Computed values

the reaction Ru(cymene)(tmm)* → Ru(cyclo[C(C(CH3)2)CHCHC(CH3)CHCH])(tmm)* + H* on Ru(0001) precovered with 7.5 CO per nm², 1.59 nm² cell, cymene: p-cymene, tmm: trimethylenemethane by RPBE//rev-vdW-DF2 (remark: the barrier may be far too high, as the path may not begin at the reactant's lowest pose; any barrier to entering the layer is left out) -> transition-state energy referenced to the vapor-phase reactant 3.96 eV
the reaction MoH2Cp2* → MoH2(Cp)* + (Cp)* on Mo(110) precovered with 6.8 O per nm², 1.75 nm² cell by r2SCAN+rVV10//rev-vdW-DF2 (remark: the same calculation in rev-vdW-DF2 missed its lab check on clean surfaces' barriers) -> transition-state energy referenced to the vapor-phase reactant -4.05 eV